First-principles data

Cs₂TiSe₃ (Cmcm), +2% (010) biaxial strain by PET-MAD-S 1.6 (machine-learned potential) -> lowest q = 0 optical phonon frequency ν_opt (minus sign if imaginary) 33.09 cm^-1
Sn₂SiGeO₈ (I-4m2) by HISS -> lowest q = 0 optical phonon frequency ν_opt (minus sign if imaginary) 108.4 cm^-1